Calculated properties

r²SCAN+U run on NbWO5 (P4/n) finished: magnetic moment = 0.00 μB per atom
DFT (PBEsol) run on Zn₄B₆O₁₃ (I4̄3m) finished: magnetic moment = 0.00 μB per atom
optB86b-vdW run on RuB₂ (R3̄m) finished: magnetic moment = 0.00 μB per atom
DFT (r2SCAN) run on double perovskite Ba₂ScNbO₆ finished: magnetic moment = 0.00 μB per atom